Simulation summary

## film of rhombohedral PdCoO$_{2}$(0001) on cubic thorium mononitride (111), coincidence cell 2
r²SCAN+rVV10 results
W$_{sep}$: 6.45 J m⁻²
minimum distance across the interface d$_{min}$: 2.21 Å
work function of PdCoO$_{2}$ minus that of ThN: 4.19 eV